First-principles data

compound; symmetry; theory; ΔEf [eV per atom]
SrCoFeO4; Cc; r2SCAN+U; -1.93
RuIrO4; I4_1md, no. 109; DFT-r2SCAN; -1.08
MnSnO4; P2/c, no. 13; PBE+U; -1.78
Pt5Ga2; P4/mmm, no. 123; DFT-PBE; -0.37